First-principles data

formula; symmetry; method; bulk modulus [GPa]
La2 Pb3 Sr3; P63/mcm; r2SCAN meta-GGA; 34
Ga1 In1 K2 S4; C2/c; r2SCAN meta-GGA; 30